PBEsol, with HSE06's band energies predicts that rhombohedral ordered WTe0.5Se0.75S0.75 (space group #160) (carriers: holes) (remark: not converged) has a hole mobility μ_h along the tetragonal, trigonal or hexagonal c axis of 130 cm2/V·s.